Q: What does HSE06 give for Nb(Al) in α-alumina [R-3c] (spin-polarized, total moment 0 μB at charge state +2 and 1 μB at charge state +1) (remark: from an extrapolated curve; such barriers missed their lab check, and real ones can be far lower)?
A: The classical barrier for electron capture at charge state +2 (configuration-coordinate diagram) is 2.43 eV.

Task: estimate the PBEsol on HSE06 geometries result for Al on Si's site next to B on C's site in 4H-SiC [P63mc] (4H polytype, charge -1, spin 1/2, on the hexagonal site of Si and the quasi-cubic site of C, about Cs symmetry).
Answer: spin population summed over all Al atoms 0.13 electrons, spin population summed over all B atoms 0.41 electrons, spin population summed over all C atoms 0.36 electrons and spin population summed over all Si atoms 0.11 electrons

Q: What does r²SCAN on HSE06 geometries give for Pd(Al) in wurtzite aluminum nitride (charge +1, spin 1, about C3v symmetry, nucleus: Al with 4 N at 1.87 to 1.91 Å, 3.02 Å from the atom with the most spin, mean of 3 alike)?
A: The ²⁷Al C_Q is 4.58 MHz and the atomic spin population (Voronoi partitioning) is 0.001 electrons.

Task: estimate the optB88-vdW//rev-vdW-DF2 result for H loss from adsorbed AlH(CH3)2 to give Al(CH3)2* and H* on the Al/Ir termination of IrAl(110) after preadsorption of 7.8 CH3/nm² (slab area 1.02 × 10⁻¹⁴ cm² per cell) (remark: the same calculation in rev-vdW-DF2 missed its lab check on clean surfaces' barriers; the surface itself rearranges; the layer rearranges into a higher form than its reference, and a lower one may exist; the clean surface was searched harder than the layer; it binds differently on the clean surface; the clean surface's value is doubtful).
Answer: ΔE_TS relative to the clean surface (gas-phase reference for both) 2.92 eV

Task: estimate the HSE06 result for K(i) in ordered Hf0.5Zr0.5O2 [P21] (ordered alloy).
Answer: r_min(K–O), charge state q = +1 2.28 angstrom and r_min(K–O), charge state q = 0 2.28 angstrom

Task: estimate the rev-vdW-DF2 result for H2* dissociation to 2 H* on Cp/Ir(111) at 1.2 Cp/nm² (slab area 1.61 × 10⁻¹⁴ cm² per cell) (remark: the saddle is mainly another motion than the bond's breaking).
Answer: r‡(H–H), breaking bond 0.77 angstrom, imaginary frequency of the transition state (magnitude, rigid slab) 300 cm-1, q_ads(TS), net Bader charge 0.00 e and ZPE difference between transition state and initial state -0.02 eV

Q: What does binary-encounter-Bethe (BEB) theory on G0W0 levels//ωB97X-D3(BJ) give for gaseous WO2(NEtMe)2 (name: bis(ethylmethylamido)dioxotungsten) (remark: not checked against measurements)?
A: The k_ion (Maxwellian electrons, k_BT = 2 eV) is 6.7e-16 m³/s, the k_ion (Maxwellian electrons, k_BT = 3 eV) is 5.5e-15 m³/s, the k_ion (Maxwellian electrons, k_BT = 5 eV) is 3.7e-14 m³/s and the k_ion (Maxwellian electrons, k_BT = 10 eV) is 2e-13 m³/s.

Task: estimate the rev-vdW-DF2//r²SCAN+rVV10 result for the etch step (*Ge)GeBr3 → *GeBr + GeBr2(g) (GeBr2 leaving; once the site has reacted with 2 Br2) on Br-terminated Ge(100)-(2×1) (one Br per dimer atom) (simulation box with 1.28 nm² in-plane area) (remark: r2SCAN+rVV10 missed its lab check on barriers; a state is metallic, and so sensitive to the k-mesh; includes the strain of a crowded layer; may include the relief of strain in an etched pit; other bonds change too; the group first parts from its back bond; the path was followed in a higher electronic state).
Answer: reverse energy barrier ΔE‡ relative to an intermediate 1.10 eV

Task: estimate the PBEsol ΔSCF on r²SCAN+rVV10 geometries result for a surface Ga atom (bonded to 3 O, and to N of the adsorbate; level with the adsorbate-free surface's top heavy atom; one of 2 alike) beside the adsorbed product of the step Hf(NMe2)4 → Hf(NMe2)3* + NMe2* on bare (010) face of beta-Ga2O3 (adsorbate coverage of 0.73 per nm²) (remark: its lab check passed, but had no case like this; the surface is metastable, as it has a lower form; the product may have lower forms).
Answer: ΔE_B(Ga 2p3/2) relative to the substrate line -0.28 eV

Q: What does rev-vdW-DF2 give for the surface step Si3H8(ads) → SiH3SiH2(ads) + SiH3(ads) on Co/Si-terminated CoSi(100) with a preadsorbed PF3 coverage of 4.3 nm⁻² (slab area 1.17 × 10⁻¹⁴ cm² per cell) (remark: not checked against measurements)?
A: The ΔE_rxn (species adsorbed separately) is -0.66 eV.

Q: What does r²SCAN give for Si(Ga)–Mn(Ga) in wurtzite gallium nitride [P63mc] (lowest-energy structure taken separately for each charge) (remark: the pair may not be bound; its two charges lie on unlike sites or axes; not checked against measurements)?
A: The (2+/+) defect level above the top of the valence band is 0.39 eV, the d(E_T − E_V)/dp, +2/+1 level is 4 meV/GPa and the rate of change with pressure of E_C − E_T for the (+2/+1) level is 32 meV/GPa.

Task: estimate the r²SCAN result for a single interstitial In atom in a-Ta3N5 (electron chemical potential at midgap) (remark: not checked against measurements; a learned potential made the glass).
Answer: charge state with the lowest formation energy 3 e

Q: What does r²SCAN on r²SCAN+rVV10 geometries give for the reaction Si-O + NH3 → Si-NH2 + H-O of one molecule with one Si-O bond in borosilicate glass (Si30B8O72 model, Si:B = 15:4) (single typical site: bond length 1.61 Å, Si under attack with 4 O neighbors, departing O with 2 Si neighbors and a bond angle of 144°) (remark: not checked against measurements; the glass is a bond-switching model)?
A: The insertion energy of the intact molecule from the gas phase to a site beside the bond in the empty glass is -0.20 eV.

Task: estimate the RPBE on r²SCAN geometries result for vacancy-mediated lithium diffusion in hexagonal palladium silicide [P-62m] (substitutional on the Pd site, paired with a Pd vacancy, chemical potentials limited by the elemental phases or spontaneous vacancy formation, competing compounds neglected) (remark: the same calculation in r2SCAN missed its lab check; the whole cell distorts, so it may depend on the cell's size; diffusion in real samples may be far faster).
Answer: Pd-rich activation energy for diffusion via equilibrium vacancies 2.47 eV and Si-rich activation energy for diffusion via equilibrium vacancies 1.48 eV

Q: What does r²SCAN-D4/SMD//B3LYP-D4 give for the reaction Si(OH)3-SiH(SiH3)2 + HF (Si-Si cleavage, aqueous, Si cluster model) (with 3 extra explicit water molecules and 1 M etchant, via an associative route) (remark: this method missed its lab check)?
A: The Gibbs free energy of activation ΔG‡ at 25 °C for the greatest climb from the reactants or any previously reached minimum is 57.3 kJ mol⁻¹ and the log10(k_Eyring/s⁻¹) per bond at 25 °C with 1 mol/L etchant is 2.8.

Task: estimate the optB88-vdW//rev-vdW-DF2 result for the RuF4–F bond-breaking step RuF5* → RuF4* + F* on Al-terminated RuAl(100) with 4.7 C2H5 nm⁻² preadsorbed (slab area 1.07 × 10⁻¹⁴ cm² per cell) (remark: the same calculation in rev-vdW-DF2 missed its lab check on clean surfaces' barriers; the layer rearranges into a higher form than its reference, and a lower one may exist; it may split as it lands).
Answer: activation energy from the adsorbed reactant 0.82 eV

Q: What does RPBE//rev-vdW-DF2 give for Cl loss from SiHCl3* to give SiHCl2* and Cl* on the Si-terminated (112) facet of tetragonal-phase WSi2 already carrying 12.9 O adatoms per nm² (slab area 1.24 × 10⁻¹⁴ cm² per cell) (remark: the surface itself rearranges; may include a further rebuilding of the surface; the barrier may be too low, as DFT didn't follow the whole path; the reactant is unbound in this method, so this means little)?
A: The activation energy from the adsorbed reactant is 1.67 eV.

Task: estimate the RPBE on r²SCAN geometries result for vacancy-mediated yttrium diffusion in tetragonal molybdenum disilicide [I4/mmm] (Mo-site substitutional–vacancy pair, vacancy also on the Mo site) (remark: not checked against measurements; an upper bound; activation energies built on it missed their lab check).
Answer: barrier to migration parallel to the (001) plane 5.33 eV, upper bound on the 3D migration barrier 8.04 eV and highest transition-state energy among the impurity hops, referenced to the ground-state impurity–vacancy complex 5.33 eV

Q: What does HSE06 give for Sn(Zr) in baddeleyite (zirconia) (charge -1, spin 1/2, about C1 symmetry, nucleus: O with 2 Zr at 2.03 to 2.12 Å and 1 Sn at 2.10 Å, 2.1 Å from the atom with the most spin) (remark: this charge is never the stable one)?
A: The principal component of A(¹⁷O) with the smallest absolute value is -65.9 MHz, the intermediate-magnitude principal value of the ¹⁷O hyperfine tensor is -66.5 MHz, the oxygen-17 hyperfine interaction tensor eigenvalue farthest from zero is -94.5 MHz and the core-polarisation term of the isotropic ¹⁷O HFCC is 6.68 MHz.

Q: What does PBEsol give for the band of the antisymmetric Sn-Cl stretch of Cl bonded to Sn (2 modes per cell) at the reacting site after the step SnCl4(g) → SnCl3* + Cl* (at two bonded surface atoms (bare Si and bare Si)) on otherwise hydrogen-covered silicon (110) face (computational cell 1.3 nm² in area) (remark: not checked against measurements; the product may have lower forms; rough, from few k-points)?
A: The IR band intensity per simulation cell (sum over both field directions parallel to the surface) is 160 km/mol.

Q: What does rev-vdW-DF2 give for scission of surface-bound CoH(PF3)4 into surface-bound CoH(PF3)3 and PF3 on Co(0001) (remark: this method puts whole depositions too far uphill)?
A: The ΔE_rxn (species adsorbed separately) is -2.22 eV.

Task: estimate the PBEsol on r²SCAN+rVV10 geometries result for a short-circuited Ir(111)/Hf0.5Zr0.5O2(111)/Ir(111) capacitor with the film in the ferroelectric Pca2_1 phase (6 cation planes thick, ordered alloy, fcc Ir strained to fit the film, abrupt single-domain model, polarization counted from cubic fluorite, with 1/2 O removed and 1/2 N added for each outermost cation at its top interface, polarized toward the top interface) (remark: the same calculation in HSE06 missed its lab check).
Answer: E_C − E_F at the interface that the polarisation points away from 1.80 eV, electron Schottky barrier height with polarization pointing toward the interface 1.49 eV, hole barrier height for polarization directed away from the interface 2.21 eV and hole Schottky barrier height with polarization pointing toward the interface 2.52 eV

Q: What does binary-encounter-Bethe (BEB) theory on G0W0 levels//ωB97X-D3(BJ) give for gaseous InF3(thf) (name: trifluoro(tetrahydrofuran)indium) (remark: not checked against measurements)?
A: The electron energy at the peak of the ionisation cross section is 96 eV.

Q: What does r²SCAN give for an O atom (bonded to 3 In and 1 Ga; 3.75 Å from the defect) at an O vacancy with one H 3.6 Å away (charge -1; as H on metal; the missing O was bonded to 2 In, 1 Ga and 1 Zn; the metals nearest to the vacant site are Zn at 1.8 Å, In at 1.8 Å, Zn at 2.5 Å, In at 2.7 Å and In at 3.5 Å) in a-In–Ga–Zn–O with cation ratio In:Ga:Zn = 4:1:1 (remark: such values missed their lab check; a learned potential made the glass; it may ionize in a larger cell; metals trap two of the electrons, and in HSE06 such forms are almost never as stable as charge +1)?
A: The electric quadrupole coupling constant C_Q of the O-17 nucleus is -3.35 MHz and the quadrupolar asymmetry parameter η_Q is 0.44.

Q: What does r²SCAN+rVV10 give for clean Si0.5Ge0.5(100)-p(2×2) with asymmetric dimers after uptake of 3.3 O/nm² (periodic surface cell, 1.23 nm² in area) (remark: a rebuilt layer, which a real surface needn't reach; one random arrangement of the alloy; this method missed its lab check on level shifts)?
A: The E_vac(modified) − E_vac(unmodified), each relative to the potential deep in the slab is 0.22 eV.

Q: What does HSE06 give for V(O)–Si(Y) in cubic yttrium oxide (charge +2, spin 1/2, on the Y site with 6 O at a mean 2.28 Å, about C1 symmetry, nucleus: O with 4 Y at 2.20 to 2.36 Å, 6.06 Å from the atom with the most spin)?
A: The PAW-sphere p spin population of the atom is 0.006 electrons.

Task: estimate the r²SCAN+rVV10 result for substitutional Ni–S vacancy complex, with Ni at the W site, in freestanding monolayer 2H-WS2 (remark: such values missed their lab check).
Answer: (+/0) defect level above the top of the valence band 0.22 eV, donor ionization energy (+/0) 1.76 eV, (+1/0) charge transition level relative to the vacuum level -5.73 eV, acceptor ionization energy (0/−) 1.44 eV, (0/−) defect level below the bottom of the conduction band 0.53 eV and (0/-1) charge transition level relative to the vacuum level -4.51 eV

Task: estimate the ωB97M-V/SMD//B3LYP-D4 result for Ge–Ge bond scission by OH⁻ in water for the germanium model cluster GeH2(GeH3)–GeH3 (explicit solvation by 6 extra waters, 1 molar etchant, direct channel, not via an adduct) (remark: this method missed its lab check).
Answer: ΔG_RC relative to isolated reactants (T = 25 °C) 25.9 kJ mol⁻¹, Gibbs free energy change from the separated reactants to the bond-cleaved intermediate bearing a new group on the central atom at 25 °C 77.8 kJ mol⁻¹, free energy of the hydrogen-transfer transition state TS2 with respect to the isolated reactants at 25 °C 108.7 kJ mol⁻¹ and product-complex free energy at 25 °C, referenced to the free reactants 35.6 kJ mol⁻¹

Q: What does r²SCAN give for Os(Ti) in rutile (titanium dioxide) (spin-polarized, total moment 1 μB at charge state +3 and 2 μB at charge state +2) (remark: depends on the cell's size; this method missed its lab check)?
A: The (3+/2+) defect level above the top of the valence band is 0.77 eV and the (3+/2+) defect level below the bottom of the conduction band is 1.45 eV.

Task: estimate the ωB97M-V//ωB97X-D3(BJ) result for the gas-phase oxidative addition NbCp(CO)3 + CH3OH → NbH(CH3O)Cp(CO)3 (remark: this method missed its lab check on transition metals' reaction enthalpies).
Answer: ΔH of reaction at 298 K -96.3 kJ mol⁻¹, Gibbs free energy of reaction at 100 °C and 1 bar -35.4 kJ mol⁻¹, Gibbs free energy of reaction at 200 °C and 1 bar -18.6 kJ mol⁻¹, Gibbs free energy of reaction at 300 °C and 1 bar -1.9 kJ mol⁻¹ and Gibbs free energy of reaction at 400 °C and 1 bar 14.6 kJ mol⁻¹

Q: What does HSE06 on r²SCAN+rVV10 geometries give for Ca and Ti co-doped wurtzite AlN (8.33% and 8.33% of cation sites, respectively) ((0001) film, biaxial strain ε = +3%, one Al40Ca4Ti4N48 quasirandom cell, lowest-lying unconstrained +P to −P path found, 48 f.u.)?
A: The computed bandgap energy (at the transition state) is 2.89 eV.

Q: What does r²SCAN give for Ca on Hf's site next to S on O's site in monoclinic HfO2 [P21/c] (charge 0, on the O site with 3 Hf at 2.04 to 2.14 Å)?
A: The mean Bader charge on 2 O atoms at 3.3 Å from the defect centre is -1.33 e, the Q_Hf (Bader, single atom at r = 3.4 Å from the defect centre) is 2.60 e, the Q_O (Bader, single atom at r = 3.4 Å from the defect centre) is -1.28 e, the Q_O (Bader, single atom at r = 3.7 Å from the defect centre) is -1.34 e, the Q_O (Bader, single atom at r = 3.8 Å from the defect centre) is -1.29 e and the Q_O (Bader, single atom at r = 4.7 Å from the defect centre) is -1.33 e.